DFT results

[r2SCAN+U] MnGa2F6 in Imma: largest atomic magnetic moment = 4.24 μ_B, μ0M = 0.00 T, ferromagnetic stabilization energy relative to the lowest competing magnetic order = -3 meV per magnetic atom
[r²SCAN] Zr5Sb4 in P63/mcm: formation enthalpy = -0.8 eV/atom
[r2SCAN+rVV10] HgGeSb2 in I-42d: ΔE for the lowest-energy site swap of two unlike atoms = 0.47 eV
[BEEF-vdW, on RPBE's structures] Hf6N5 in C2/m, (10-1) facet: adsorption energy ΔE_H calculated with the BEEF-vdW functional = -0.32 eV